Calculated properties

At the r2SCAN+rVV10 shifted to the HSE06 gap level, AlAsS3 (C2/m, monoclinic) shows a refractive index n for 589 nm light polarised at 5° to the c axis of 2.31, a refractive index at 589 nm nearly normal to the bc plane of 2.63 and an index of refraction for b-polarized light (589 nm) of 2.64.

According to r2SCAN shifted to the HSE06 gap, ThTa2O7 (C2/m, monoclinic) has a direct absorption onset at α = 1 μm⁻¹ of 4.91 eV, a theoretical offset of the absorption onset above the band gap of 0.64 eV, a direct absorption onset at α = 10 μm⁻¹ of 5.31 eV, a direct optical absorption coefficient α at λ = 589 nm of 0.00 per μm and a η_max of an ideal 0.5 μm thick solar cell (direct transitions only) of 0.0 %.

According to r2SCAN, ZrNiSi2 (Immm, orthorhombic) has an imaginary part of the dielectric constant due to interband transitions at 0.5 eV of 58, an imaginary part of the dielectric constant due to interband transitions at 0.75 eV of 44, an imaginary part of the dielectric constant due to interband transitions at 1 eV of 35, an imaginary part of the dielectric constant due to interband transitions at 1.25 eV of 31, an imaginary part of the dielectric constant due to interband transitions at 1.5 eV of 26 and an imaginary part of the dielectric constant due to interband transitions at 2 eV of 20.

At the r2SCAN with spin–orbit coupling level, AgTaS3 (P21/m, monoclinic) shows a VB spin splitting of 0.00 meV, a valence-band linear Rashba/Dresselhaus spin-splitting coefficient of 0.00 eV Å, an energy separation of the spin-split conduction bands of 0.00 meV and a conduction-band spin-splitting coefficient α of 0.00 eV Å.

According to r2SCAN, Ni3InSnSe2 (R-3m, rhombohedral) has a mean ε2 over 800–2500 nm (interband only, no Drude term) of 25.

According to r2SCAN, YFe3CoB (P6/mmm, hexagonal) has a largest on-site spin moment (sphere-integrated) of 2.51 μB and an energy of the lowest competing magnetic order relative to the lowest altermagnetic order of -268 meV per magnetic atom. In experiments on it, the ordered moment is 2.1 μB (for Fe, 300 K, 2c site, neutron diffraction).

According to r2SCAN+U, β-BaVSi2O7 has a m_e* in the ab plane of 31 m_0 and an electron effective mass along c of 21 m_0.

According to r2SCAN+rVV10, Rb3YAc2Te6 (C2/m, monoclinic) has a formation energy relative to the convex hull of 11 meV per atom, a cohesive energy E_c of 4.18 eV/atom, a ρ_calc of 5.29 g/cm^3 and an energy of formation including the spin-orbit interaction of -1.711 eV/atom.

At the r2SCAN level, Zr3Ni4 (R-3) shows a mean ε2 over 800–2500 nm (interband only, no Drude term) of 45.

According to r2SCAN, Ti6PdSn (Pm-3, cubic) has a shear modulus of 61.0 GPa, a Young's modulus of 158 GPa, a Poisson coefficient of 0.30, a ρ_calc of 6.29 g/cm^3, a K of 131 GPa and a universal anisotropy index A^U of 0.09.

According to r2SCAN, CaPtGe (P21/c, monoclinic) has a lightness (L*) of 76, a CIE 1976 a* coordinate of 2, a yellowness (b*) of 3 and a C* (CIELAB color) of 3.

According to r2SCAN+U, Sr2CoO4 (I4/mmm, tetragonal) has a shear modulus of 64.9 GPa, a Young's modulus of 165 GPa, a Poisson coefficient of 0.27, a ρ_calc of 5.38 g/cm^3, a K of 118 GPa and a universal anisotropy index A^U of 0.08.